r2SCAN predicts that the (111) surface plane of Co₃In₆Te (cobalt indium telluride) (I4/mmm, no. 139) has a surface energy σ of 0.8 J m-2.